First-principles data

At the GGA-PBEsol level, O segregated at the Σ3 (112)[1-10] symmetric tilt grain boundary in fcc Cu (Γ = 1/0.63 atoms/nm²) (remark: the same calculation in r2SCAN missed its lab check) shows a segregation energy from an interstitial site in bulk Cu (negative if bound) (most stable site) of -0.77 eV.